Simulation summary

Formula	Space group	Case	Method	Result
NbW₂MoS₈	P3m1	neutral tungsten vacancy defect (v_{W}) (site 1 of 2), 36-atom supercell	PBE+D3(BJ)	density of electronic states g(E) within roughly 0.4 eV on either side of the Fermi level 0.240 states/eV per atom
bcc W	-	iron at a substitutional site (Fe_{W}), site fraction 1/32	SCAN	density of electronic states g(E) within roughly 0.4 eV on either side of the Fermi level 0.428 states/eV per atom; near-EF spin polarization 3.45 %; total spin magnetic moment of the cell 2.637 μB; largest local magnetic moment (spin contribution) 2.661 μB
NbW₃S₈	Pmm2	neutral tungsten vacancy defect (v_{W}) (site 2 of 3), 24-atom supercell	PBE+D3(BJ)	density of electronic states g(E) within roughly 0.4 eV on either side of the Fermi level 0.558 states/eV per atom
Ti₃Nb₂C₂N₃	R3m	tungsten dopant on a niobium site (W_{Nb}) (next to 3 C and 3 N), 25% W substitution	revTPSS	density of electronic states g(E) within roughly 0.4 eV on either side of the Fermi level 0.386 states/eV per atom